Rh2As (Pnma)
functional: GGA-PBEsol
shear modulus: 50 GPa
Young's modulus: 140 GPa